Calculated properties

At the r2SCAN+rVV10 with HSE06 band edges level, a SrV₂O₆ (100) (Pnma)/C (110) (Fd3̄m) stack shows a conduction band discontinuity ΔEc (positive if higher in SrV₂O₆) of -3.12 eV.